Q: What does ωB97X-D3(BJ) give for the homogeneous gas reaction in which RhCl3 oxidatively adds HBr to afford RhHBrCl3 (remark: a ground state's spin is unsure)?
A: The Hirshfeld charge of Rh in the first reactant is 0.47 e.

Task: estimate the ωB97X-D3(BJ) result for the gas-phase oxidative addition RhCp + HBr → RhHCpBr.
Answer: Hirshfeld charge of Rh in the first reactant 0.23 e, Br–H bond length (reacting bond, second reactant) 1.42 Å, Mayer bond order (MBO) of the reactive Br–H bond in the second reactant 0.99 and bromine partial charge in reactant 2 (Hirshfeld scheme) -0.10 e

Task: estimate the ωB97X-D3(BJ) result for the homogeneous gas reaction in which RhCl3 oxidatively adds N2H4 to afford Rh(NH2)2Cl3 (remark: a ground state's spin is unsure).
Answer: Hirshfeld charge of Rh in the first reactant 0.47 e